rev-vdW-DF2 run on BO adsorbed on Ru(0001) finished: shortest B–Ru bond length between adsorbate and surface = 2.04 Å, shortest O–Ru bond length between adsorbate and surface = 2.31 Å, B–O bond distance in the adsorbate = 1.27 Å